Simulation summary

HSE06 hybrid DFT predicts that a La$_{2}$RhAs$_{2}$(11$\bar{2}$0) slab (space group #194) (8.5 Å film) has a calculated band gap of 0.00 eV.
r2SCAN meta-GGA gives a CsC$_{2}$N$_{5}$(001) slab (space group #15) (9.0 Å film) a calculated band gap of 4.84 eV.
DFT-LDA gives ordered SnCdSTe$_{0.75}$Se$_{0.25}$ (space group #42) (remark: doubtful: it includes the strain energy of another functional's geometry) an energy of formation of -0.45 eV per atom.
r2SCAN meta-GGA predicts that Nb on the Np site in NaCl-type NpP (1 in 16) has a density of states within about 0.4 eV of the Fermi level of 1.107 states/eV per atom, a spin polarisation near the Fermi level of 66.38 %, a net spin moment of the cell of 54.07 μB and a largest spin moment on one atom of 3.505 μB.